Computed values

Q: What does rVV10 give for MoTaS3Se (Pmc2_1, orthorhombic)?
A: The density of states N(E) averaged over approximately E_F ± 0.4 eV is 0.500 states/eV per atom.

Task: estimate the r2SCAN+SOC result for a neutral missing niobium atom (VNb) in GaZn2Nb (P4/mmm, tetragonal) (supercell size: 32 atoms).
Answer: density of states N(E) averaged over approximately E_F ± 0.4 eV 0.211 states/eV per atom

Q: What does HSE06 give for a neutral missing boron atom (VB) in Ir4LaB4 (P4_2/n, tetragonal) (supercell size: 36 atoms)?
A: The density of states N(E) averaged over approximately E_F ± 0.4 eV is 0.292 states/eV per atom.

Task: estimate the MS1 result for Fe4V3TaP4 (Pm, monoclinic).
Answer: density of states N(E) averaged over approximately E_F ± 0.4 eV 0.515 states/eV per atom

Q: What does HSE06 give for an indium-on-tin substitution (InSn) (site 2 of 2) in Sn2AgSb3 (Cc, monoclinic) (substitution level 1/12)?
A: The density of states N(E) averaged over approximately E_F ± 0.4 eV is 0.173 states/eV per atom.

Task: estimate the rev-vdW-DF2 result for Ta2Hf5C7 (P-1, triclinic).
Answer: density of states N(E) averaged over approximately E_F ± 0.4 eV 0.203 states/eV per atom

Q: What does r2SCAN give for a neutral Ni-on-Mn antisite (next to 4 Mn, 4 Ni and 4 Pt) in Mn3Fe3Pt2Ni4 (P2/m) (36-atom cell)?
A: The density of states N(E) averaged over approximately E_F ± 0.4 eV is 0.579 states/eV per atom, the degree of spin polarisation around E_F is -36.20 %, the net magnetic moment of the simulation cell (spin only) is 49.97 Bohr magnetons and the max. atomic spin moment m_s is 3.730 Bohr magnetons.

Task: estimate the AM05 result for Hg substituting for In in L12 Pt3In (Pm-3m) (1 in 8).
Answer: density of states N(E) averaged over approximately E_F ± 0.4 eV 0.743 states/eV per atom

Q: What does SCAN+rVV10 give for MoTa3As4P4 (Cm, monoclinic)?
A: The density of states N(E) averaged over approximately E_F ± 0.4 eV is 0.280 states/eV per atom.

Q: What does r2SCAN give for neutral antisite iridium on the vanadium sublattice (Ir_V) in CoIr2V (P4/mmm, tetragonal) (supercell size: 32 atoms)?
A: The density of states N(E) averaged over approximately E_F ± 0.4 eV is 0.760 states/eV per atom.

Q: What does HSE06 give for a neutral missing hafnium atom (VHf) in MoZr3Hf2N6 (P31m, trigonal) (supercell size: 36 atoms)?
A: The density of states N(E) averaged over approximately E_F ± 0.4 eV is 0.285 states/eV per atom.

Q: What does rev-vdW-DF2 give for a neutral Pd-on-In antisite in SrPd2InSi (P4/nmm) (30-atom cell)?
A: The density of states N(E) averaged over approximately E_F ± 0.4 eV is 0.519 states/eV per atom.

Q: What does r2SCAN give for a strontium-on-yttrium substitution (SrY) in Ga8MnY2 (Cmmm, orthorhombic) (substitution level 1/6)?
A: The density of states N(E) averaged over approximately E_F ± 0.4 eV is 0.399 states/eV per atom, the degree of spin polarisation around E_F is -18.07 %, the net magnetic moment of the simulation cell (spin only) is 8.158 Bohr magnetons and the max. atomic spin moment m_s is 3.193 Bohr magnetons.

Task: estimate the vdW-DF3-opt2 result for HfTiO (P2/m).
Answer: density of states N(E) averaged over approximately E_F ± 0.4 eV 0.366 states/eV per atom

Task: estimate the PBEsol result for Ag substituting for Cu (site 4 of 5) in SrMgCu10 (Pmmm) (1 in 40).
Answer: density of states N(E) averaged over approximately E_F ± 0.4 eV 0.351 states/eV per atom

Task: estimate the PBEsol result for bcc elemental iron (Im-3m, cubic).
Answer: density of states N(E) averaged over approximately E_F ± 0.4 eV 0.936 states/eV per atom, degree of spin polarisation around E_F 36.71 % and max. atomic spin moment m_s 2.151 Bohr magnetons
Experiment gives it an ordered moment of 2.175 μB (α, for Fe, 300 K, spin moment).

Task: estimate the r2SCAN result for a neutral missing gold atom (VAu) in AuPt3Sr2Si4 (P-4m2, tetragonal) (supercell size: 40 atoms).
Answer: density of states N(E) averaged over approximately E_F ± 0.4 eV 0.418 states/eV per atom

Q: What does BLYP give for SnV7 (I4/mmm, tetragonal)?
A: The density of states N(E) averaged over approximately E_F ± 0.4 eV is 1.258 states/eV per atom.

Q: What does vdW-DF3-opt1 give for Hf substituting for La (8-fold site) in La4CuO7 (C2/m) (1 in 12)?
A: The density of states N(E) averaged over approximately E_F ± 0.4 eV is 0.096 states/eV per atom.

Q: What does r2SCAN give for Zr7LaSi4 (C2, monoclinic) (middle dopant–dopant configuration)?
A: The density of states N(E) averaged over approximately E_F ± 0.4 eV is 0.632 states/eV per atom and the pair interaction energy (negative = attractive) is -0.184 eV.

Task: estimate the optB88-vdW result for Sn3AuSb2 (I4/mmm, tetragonal).
Answer: density of states N(E) averaged over approximately E_F ± 0.4 eV 0.465 states/eV per atom

Task: estimate the HSE06 result for Ca substituting for La in La3Pt4 (R-3) (1 in 12).
Answer: density of states N(E) averaged over approximately E_F ± 0.4 eV 0.358 states/eV per atom

Task: estimate the r2SCAN+D3(BJ) result for an arsenic-on-sulfur substitution (AsS) (site 2 of 7) in ordered HfNbS3.5Te0.5 (Cm, monoclinic) (substitution level 1/14).
Answer: density of states N(E) averaged over approximately E_F ± 0.4 eV 0.414 states/eV per atom

Q: What does HISS give for a zinc-on-nickel substitution (ZnNi) (site 3 of 4) in Ni7Pt5Fe2 (P4/mmm, tetragonal) (doped with 14.3% zinc)?
A: The density of states N(E) averaged over approximately E_F ± 0.4 eV is 0.299 states/eV per atom, the degree of spin polarisation around E_F is -35.56 %, the net magnetic moment of the simulation cell (spin only) is 14.55 Bohr magnetons and the max. atomic spin moment m_s is 3.489 Bohr magnetons.

Task: estimate the HISS result for Ag8InTe6 (P1, triclinic) (middle dopant–dopant configuration).
Answer: density of states N(E) averaged over approximately E_F ± 0.4 eV 0.244 states/eV per atom

Q: What does HSE06 give for Zr3GeN2 (P6_3/mmc, hexagonal)?
A: The density of states N(E) averaged over approximately E_F ± 0.4 eV is 0.280 states/eV per atom.

Task: estimate the MS-PBEl result for PtRuZr2Ge2 (Pmc2_1, orthorhombic).
Answer: density of states N(E) averaged over approximately E_F ± 0.4 eV 0.568 states/eV per atom

Q: What does r2SCAN give for Fe substituting for Ni (next to 6 Co and 6 Ni) in Co2Pt2Ni3 (R-3m) (16.7% Fe)?
A: The density of states N(E) averaged over approximately E_F ± 0.4 eV is 0.956 states/eV per atom, the degree of spin polarisation around E_F is -67.72 %, the net magnetic moment of the simulation cell (spin only) is 15.66 Bohr magnetons and the max. atomic spin moment m_s is 2.984 Bohr magnetons.

Task: estimate the rVV10 result for a selenium-on-bromine substitution (SeBr) (site 1 of 3) in ZrIBr2 (Amm2, orthorhombic) (substitution level 1/16).
Answer: density of states N(E) averaged over approximately E_F ± 0.4 eV 0.419 states/eV per atom

Task: estimate the rMS-RPBEl result for a neutral missing aluminum atom (VAl) (next to 3 Al, 4 Pt and 3 Ru) in Al4NiPt4Ru3 (Cm, monoclinic) (supercell size: 36 atoms).
Answer: density of states N(E) averaged over approximately E_F ± 0.4 eV 0.730 states/eV per atom

Task: estimate the TASK result for a neutral Au-on-Pt antisite (next to 1 Au and 11 Pt) in Pt8Au (I4/mmm) (27-atom cell).
Answer: density of states N(E) averaged over approximately E_F ± 0.4 eV 1.323 states/eV per atom

Task: estimate the r2SCAN+rVV10 result for Al4Co3 (C2/m, monoclinic).
Answer: density of states N(E) averaged over approximately E_F ± 0.4 eV 0.667 states/eV per atom